{"formula": "β-trisilicon tetranitride", "case": "oxygen–germanium defect pair (O_i–Ge_Si), charge -1, spin 1/2, about C1 symmetry, nucleus: N with 3 Si at 1.74 to 1.75 Å, 2.54 Å from the atom with the most spin", "xc": "HSE", "remark": "this charge is never the stable one", "principal component of A(¹⁴N) with the smallest absolute value [MHz]": 2.02, "principal component of A(¹⁴N) with the second-largest magnitude [MHz]": 2.04, "largest-magnitude principal value of the ¹⁴N hyperfine tensor [MHz]": 11.6, "core contribution to A_iso(¹⁴N) [MHz]": -2.97}
{"formula": "F-43m GaAs containing 3.4×10²⁰ cm⁻³ of N_As defects (1.56% of As sites)", "case": "periodic dopants in charge state q = 0, undoped lattice parameters from r2SCAN, w/o SOC", "xc": "LAK on r2SCAN geometries", "remark": "not checked against measurements; the conduction band edge is ill-defined", "shift with doping of the lowest-lying state of the split conduction band minimum (CBM) [eV]": -0.538, "spectral weight of the lowest sublevel of the split CBM [%]": 39, "dopant-induced shift of the second-lowest CBM sublevel [eV]": 0.153, "unfolded spectral weight of the second-lowest component of the split conduction band minimum [%]": 51}
{"formula": "bare W(110) slab", "case": "reaction Hf(NMe2)4 → C8H23HfN4* + H* (by C-H scission; Hf(NMe2)4 = tetrakis(dimethylamido)hafnium) at a full inhibitor layer of 3-hexyne (bound by hexyne → C6H9* + ½ H2; 3.4 per nm²), less one molecule per cell,, 1.48 nm² periodic slab model", "xc": "r2SCAN+rVV10", "C–H distance between the reacting atoms in the transition state [Å]": 1.57, "H–W distance between the reacting atoms in the transition state [Å]": 1.94, "C–W distance between the reacting atoms in the transition state [Å]": 2.55}
{"formula": "clean c-TaN(100) substrate, distorted, after SO2 adsorption", "case": "intact molecule, surface coverage 0.65 nm^-2", "xc": "vdW-DF2", "remark": "the same calculation in r2SCAN+rVV10 missed its lab check; distant slab atoms move, so it may depend on the cell's size; the thin slab distorts; the surface is metastable, as it has a lower form", "energy of adsorption, negative when adsorption is favorable [eV]": -3.27}
{"formula": "polar orthorhombic ZrO2 (space group 29) with a cation-site Ge fraction of 6.25%", "case": "Zr30Ge2O64 SQS supercell, one configuration, matched to the polar phase's (111) plane at +2% biaxial strain, own lowest-energy orientation", "xc": "GGA-PBEsol", "remark": "not checked against measurements; the best-oriented polar phase is strongly distorted", "shortest edge length of the pseudo-cubic unit cell [Å]": 5.064, "bpc (apc ≤ bpc ≤ cpc) [Å]": 5.076, "longest pseudocubic axis [Å]": 5.329}
{"formula": "Ir(acac)3 adsorbed on Si-terminated IrSi(011) (axes b < a < c)", "case": "acac: acetylacetonate", "xc": "detailed balance with unit sticking on rev-vdW-DF2", "remark": "this method missed its lab check on binding energies", "log10 k_des(200 °C) in s⁻¹": 0.7, "log10 k_des(300 °C) in s⁻¹": 4.3, "log10 k_des(400 °C) in s⁻¹": 6.8}
{"formula": "amorphous Ga2O3", "case": "Ga atom (neighbours O at 1.84, 1.85, 1.87 and 1.91 Å; nearest metal Ga at 3.20 Å; 4.09 Å from the defect) at an O vacancy (charge +1; the missing O was bonded to 4 Ga; nearest metals Ga at 1.7 Å, Ga at 2.1 Å, Ga at 2.2 Å, Ga at 2.3 Å and Ga at 3.3 Å)", "xc": "LAK on r2SCAN geometries", "remark": "not checked against measurements; a learned potential made the glass; the isotropic part lacks core polarization; this form is never the stable one in HSE06", "⁶⁹Ga Fermi-contact hyperfine constant [MHz]": 126, "principal hyperfine parameter Aii(⁶⁹Ga), smallest by absolute value [MHz]": 122, "⁶⁹Ga hyperfine principal value (intermediate in magnitude) [MHz]": 122, "principal value of A(⁶⁹Ga) with the largest magnitude [MHz]": 135}
{"formula": "CH3CH(C)NCHC adsorbed on the Ni (111) facet", "xc": "r2SCAN+rVV10//rev-vdW-DF2", "remark": "the same calculation in rev-vdW-DF2 missed its lab check", "energy of formation from CH4(g), NH3(g) and H2(g) [eV]": 6.66}
{"formula": "HfZrO4", "sg": "Pc", "case": "Al on Hf's site, polar orthorhombic phase, Hf and Zr in alternate (001) planes, charge 0, spin 1/2, about C1 symmetry, nucleus: Hf with 7 O at 2.01 to 2.44 Å, 2.44 Å from the atom with the most spin", "xc": "HSE", "remark": "a lower, rearranged state exists; the isotropic part lacks core polarization", "¹⁷⁷Hf A-tensor eigenvalue of smallest magnitude [MHz]": -9.68, "intermediate-magnitude principal value of the ¹⁷⁷Hf hyperfine tensor [MHz]": -10.2, "largest-magnitude principal value of the ¹⁷⁷Hf hyperfine tensor [MHz]": -10.8}
{"formula": "Sn cluster (n = 5) deposited on α-cristobalite SiO2(101) with 4.9 Q³ (single) silanols per nm²", "case": "most stable structure located, not reacted with the substrate", "xc": "rev-vdW-DF2", "remark": "the same calculation in r2SCAN+rVV10 missed its lab check", "energy per atom to break the cluster up completely into isolated adatoms on the surface [eV]": 1.89, "dissociation energy for loss of one atom as an isolated adatom [eV]": 2.35, "dissociation energy into adsorbed 3-atom and 2-atom clusters [eV]": 3.58}
{"formula": "Cl atom transfer from adsorbed SiCl3 to the Si-terminated (112) surface of tetragonal MoSi2, leaving SiCl2*", "xc": "r2SCAN+rVV10//rev-vdW-DF2", "remark": "the same calculation in rev-vdW-DF2 missed its lab check", "intrinsic activation energy of the surface step, from the adsorbed reactant [eV]": 0.30}
{"formula": "a single Cu adatom on Ta(110) under 1.5% of biaxial compression", "xc": "r2SCAN+rVV10", "shortest distance to an Ta atom at the transition state of the lowest-barrier hop [Å]": 2.51, "adatom height at the transition state of the easiest hop, relative to the clean surface's outermost atom [Å]": 1.99, "q_Bader at the saddle point of the easiest hop [e]": -0.41, "adatom spin moment magnitude (Hirshfeld) at the lowest-barrier hopping saddle point [μ_B]": 0.00}